* an O vacancy near the interface of SiO2 on the polar faces of 4H-SiC, 2.6 Å into the amorphous SiO2 from interface 2, the C face, (000-1), of 4H-SiC against SiO2, total charge 0, reaction: Si-Si + H2O → Si-OH + H-Si: HSE06 (remark: one path at one site in one model; an end point may not be fully relaxed; the top is that of the reactants' approach, before the bond breaks; the bond breaks after this top; not checked against measurements) energy of the transition state relative to the neutral site alone and H2O in the gas 0.87 eV
* protolytic elimination of HI from HfI₄ + PH₃ to form Hf(PH₂)I₃ in the gas phase: ωB97X-D3(BJ) Hf-I distance (reacting bond in the first reactant) 2.64 Å, Hf-I Mayer bond order (reacting bond in the first reactant) 1.26, Hirshfeld charge on the Hf in the first reactant 0.39 e, H-P distance (reacting bond in the second reactant) 1.42 Å, H-P Mayer bond order (reacting bond in the second reactant) 0.98
* amorphous oxide of Ga and Zn in the atomic ratio 1:2, Zn atom (bonded to 4 O; 3.81 Å from the defect) at an O vacancy holding one H (charge +1; as H on metal; the missing O was bonded to 4 Zn; nearest metals Zn at 1.7 Å, Zn at 2.0 Å, Zn at 2.2 Å, Zn at 2.7 Å and Zn at 3.2 Å): r²SCAN (remark: not checked against measurements; a learned potential made the glass; without the cell's charged background, about 0.2 eV higher per unit of positive charge; with the core hole its sign may differ) initial-state Zn 1s binding-energy shift (relative to its element's mean in the defect-free film) 0.05 eV, initial-state Zn 1s binding-energy shift (relative to the same atom without the defect) 0.04 eV
* gaseous Cu(OH)(iPr-amd), name: (N,N'-diisopropylacetamidinato)(hydroxo)copper: binary-encounter-Bethe (BEB) theory on Hartree-Fock orbitals with an ωB97M-V threshold (remark: not checked against measurements) peak total electron-impact ionization cross section 27.5 Å², electron energy at the peak of the ionization cross section 83 eV